Simulation summary

Compound & Symmetry & System & Functional & Remark & Result \\
\hline
amorphous-phase In₂O₃ & - & O atom (bonded to 4 In; to 3 In without the defect; 3.08 Å from the defect) at interstitial H (charge -1; as a hydroxyl; nearest metals In at 2.3 Å, In at 2.6 Å, In at 2.7 Å, In at 2.8 Å and In at 3.0 Å) & DFT-r2SCAN & not checked against measurements; a learned potential made the glass; it may ionize in a larger cell; metals trap two of the electrons, and in HSE06 such forms are almost never as stable as charge +1; includes a lasting rearrangement of the glass; without the cell's charged background, about 0.2 eV higher per unit of positive charge; with the core hole its sign may differ & initial-state O 1s core-level shift (CLS) from the mean O binding energy in the defect-free film -0.09 eV; defect-induced initial-state shift in the O 1s binding energy of the same atom 0.16 eV \\
the reaction MoOCl4* + SiI3* → MoOCl3* + SiClI3* on Si-terminated tetragonal MoSi2(112) & - & - & harmonic transition-state theory on RPBE//rev-vdW-DF2 & an adsorbate has partly split; the surface itself rearranges; a much lower path may exist & log10 of the backward rate constant in site⁻¹ s⁻¹ at 300 °C and unit coverages -8.0 \\
anatase TiO2 & I41/amd & interstitial Co, in the lowest form on its migration path & DFT-PBEsol & a rival form or path lies close; the supercell may bias an open shell's anisotropy; not checked against measurements & lowest principal value of the elastic dipole tensor for q = +3, E_F = E_VBM (positive = expansive) 10.5 eV; middle principal elastic dipole moment at charge +3, Fermi level at VBM (sign convention: positive expands the crystal) 13.4 eV; maximum eigenvalue of the elastic dipole tensor P_ij for q = +3 and E_F = E_VBM (positive = expansive) 14.5 eV \\
Σ5 (310)[001] symmetric tilt grain boundary in rock-salt HfN & - & - & DFT-PBEsol & not checked against measurements; a lower structure may exist & work of separation of the interface 2.45 J/m2 \\
D019 Al3Y(0001) with one adsorbed H atom per cell & - & 137 Å² surface cell & DFT-r2SCAN & - & mean Al-H bond length at the interface with the substrate, added-atom bonds only 1.69 Å \\
amorphous SiO2 with 4.1 OH per nm² & - & inhibitor layer of 2,2,6,6-tetramethyl-3,5-heptanedione (enol) (bound by Hthd + OH* → C11H19O2* + H2O), 1.45 nm² cell, 0.7 molecules per nm² & r2SCAN+rVV10 & one patch of a glass that a learned potential made; the slab has a lower form & slab E_HOMO (vacuum level = 0) -6.54 eV; conduction band minimum of the slab relative to vacuum -2.77 eV \\
process FeOF(g) + e⁻ → FeF(g) + O⁺(g) + 2e⁻ & - & - & ωB97M-V//ωB97X-D3(BJ) & not checked against measurements; a ground state's spin is unsure & thermochemical onset at 0 K 18.03 eV \\
gas-phase DEA channel SiH₃(NC₄H₈) + e⁻ → SiH₃ + NC₄H₈⁻ & - & ligand: pyrrolidino & r2SCAN-D4//ωB97X-D3(BJ) & not checked against measurements & thermochemical onset at 0 K 2.94 eV \\
CH₃N(CH₂)NH₂* dissociation to CH₃N(CH)NH₂* + H* at the (0001) surface of ruthenium & - & - & rev-vdW-DF2 & not checked against measurements & Δ_rE for separately adsorbed species -0.17 eV \\
low-density a-InGaZnO₄ (ρ = 5.24 g/cm³) & - & O atom (bonded to 2 In, 1 Ga and 1 Zn; 3.68 Å from the defect) at an O vacancy holding one H (charge -1; as H on metal; the missing O was bonded to 2 Ga and 1 Zn; nearest metals Zn at 1.5 Å, Ga at 1.7 Å, Ga at 2.1 Å, In at 3.3 Å and In at 3.8 Å) & DFT-r2SCAN & such values missed their lab check; a learned potential made the glass; metals trap two of the electrons, and in HSE06 such forms are almost never as stable as charge +1 & C_Q(¹⁷O) -2.22 MHz; asymmetry parameter η of the electric field gradient tensor 0.72 \\
O vacancy near the interface of a HfO₂ and SiO₂ bilayer on Si(001), HfO₂ outermost & - & 0.1 Å into the amorphous HfO2 from interface 2, the first interface of SiO2 with HfO2, at a site bonded to 2 Hf + 1 Si & DFT-r2SCAN & one site in one model; shallow levels aren't counted; a nearby site is lower; a lower state of another sort isn't counted; the defect moves or rebonds away from this site; includes a wider rearrangement of the stack; a lower structure may be missing & stable charge state at the Si VBM 2 e; equilibrium charge state at E_F = E_C in Si 0.00 e \\
gaseous HfCp2(OH)2 & - & name: bis(cyclopentadienyl)dihydroxohafnium & binary-encounter-Bethe (BEB) theory on Hartree-Fock orbitals with an ωB97M-V threshold & not checked against measurements; Hartree-Fock's electronic state may differ from DFT's & total electron-impact ionization cross section Q_ion(10 eV) 0.606 Å²; total electron-impact ionization cross section Q_ion(12 eV) 1.96 Å²; total electron-impact ionization cross section Q_ion(15 eV) 4.32 Å²; total electron-impact ionization cross section Q_ion(20 eV) 9.94 Å²; total electron-impact ionization cross section Q_ion(30 eV) 18.7 Å²; total electron-impact ionization cross section Q_ion(50 eV) 26.3 Å² \\
the reaction Al(CH3CH(CH2)CH3)3I* + Cu* → Al(CH3CH(CH2)CH3)2I* + Cu(CH3CH(CH2)CH3)* on Al-terminated θ-CuAl2(001) & - & - & harmonic transition-state theory on r2SCAN+rVV10//rev-vdW-DF2 & the same calculation in rev-vdW-DF2 missed its lab check on barriers; the saddle is only one stage's, and another may be higher; DFT didn't follow the whole path; the saddle is mainly another motion than the bond's breaking & log10 of the backward rate constant in site⁻¹ s⁻¹ at 300 °C and unit coverages 3.7 \\
freestanding (001)-oriented Hf₀.₅Zr₀.₅O₂ thin film 6 cation layers thick, cut from the ferroelectric orthorhombic Pca2_1 phase & - & [001] polar axis, layer-by-layer Hf/Zr ordering, H₂O adsorption on both faces (3 per face per 26 Å²), faces assigned by as-cut polarity & LDA on r2SCAN+rVV10 geometries & not checked against measurements; the film left that phase as it relaxed, and what it became depends on the search; some molecules are loosely bound and turn easily; sensitive to the arrangement of H & vacuum level offset ΔE_vac (positive polar face minus negative polar face) 0.30 eV \\
the gas-phase dissociative electron attachment e⁻ + TiF2Cl2 → TiF2Cl⁻ + Cl & - & - & PBE0-D3(BJ)//ωB97X-D3(BJ) & not checked against measurements; a ground state's spin is unsure & thermochemical onset at 0 K 2.50 eV \\
wurtzite ZnO with Na on 4.17% of the cation sites and Sc on 4.17% of the cation sites & - & stress-free, one quasi-random Zn44Na2Sc2O48 cell, single domain & r2SCAN+rVV10 & not checked against measurements & piezoelectric tensor component e33 1.44 C/m2; piezoelectric tensor component e31 -0.64 C/m2; piezoelectric tensor component e15 -0.49 C/m2; piezoelectric modulus e31,f of a laterally clamped film -1.49 C/m2 \\
amorphous In-Ga-Zn-O (In:Ga:Zn = 1:3:6) & - & Zn atom (bonded to 4 O at 1.93 to 2.07 Å), pristine, quenched model 1 & r2SCAN with semicore states & such values missed their lab check; a learned potential made the glass & ⁶⁷Zn quadrupolar coupling constant C_Q -18.6 MHz \\
CH₂C(O)O_ads on rhodium (211) & - & - & r2SCAN+rVV10//rev-vdW-DF2 & the same calculation in rev-vdW-DF2 missed its lab check; the slab's lower magnetic state isn't used & formation energy taking CH₄(g), H₂O(g) and H₂(g) as reference states 1.96 eV \\
single Ru adatom on TiN(111) with 1 ML of O occupying the sites of the next N layer & - & - & rev-vdW-DF2 & the same calculation in r2SCAN+rVV10 missed its lab check on metal adatoms; an idealized termination & energy of adsorption from the free atom (negative for stable adsorption) -3.217 eV \\
gaseous MoCpMe⁺ & - & quartet, cation of: (cyclopentadienyl)(methyl)molybdenum & PBE0-D3(BJ)//ωB97X-D3(BJ) & - & change in electronic energy from quartet to doublet 0.40 eV \\
freestanding ZrO₂ membrane with (100) faces and 3 cation layers, derived from the monoclinic P21/c polymorph & - & bare surfaces & r2SCAN+rVV10 & the same calculation in HSE06 missed its lab check; the k-mesh can miss a band edge & ionization energy from the bulk VBM at the surface with the higher vacuum level 7.93 eV; ionisation energy from the bulk band edge (face with the lower vacuum level) 6.75 eV \\
gas-phase dissociative ionization e⁻ + Bi(vinyl) → Bi + C2H3⁺ + 2 e⁻ & - & - & ωB97M-V//ωB97X-D3(BJ) & not checked against measurements & thermochemical onset at 0 K 10.64 eV \\
one Ni atom on defect-free freestanding single-layer 1H-MoTe₂ & - & - & r2SCAN+rVV10 & this method missed its lab check & binding energy at the most stable site, relative to the free atom (positive = bound) 3.95 eV; transition-state energy relative to the isolated atom, for passage through the sheet -3.62 eV; formation energy at the most stable site, referenced to bulk Ni 0.90 eV; energy at the through-sheet saddle point with respect to bulk nickel 1.23 eV \\
Cu(110) with one top-layer Cu atom replaced by P & - & - & BEEF-vdW on rescaled rev-vdW-DF2 geometries & the same calculation in rev-vdW-DF2 missed its lab check on pure metals & E_form(P_Cu) with respect to PH₃(g) − 3/2 H₂(g) and solid Cu -0.90 eV; impurity segregation energy, E(this site) − E(same site type 3.7 Å deep) -0.99 eV \\